Simulation summary

UGe3 [Pm-3m] by HSE06 hybrid DFT → density of states within about 0.2 eV of the Fermi level 0.603 states/eV per atom, mean Fermi velocity 4.454 10⁵ m/s, elastic constant C11 105.8 GPa, elastic constant C12 123.0 GPa, elastic constant C44 7.23 GPa
In2Al4As5Bi [P3m1] by SOGGA → shear modulus (Hill average) 27.92 GPa, Young's modulus (Hill average) 72.66 GPa, elastic constant C11 100.3 GPa, elastic constant C12 46.03 GPa, elastic constant C13 33.88 GPa, elastic constant C33 120.2 GPa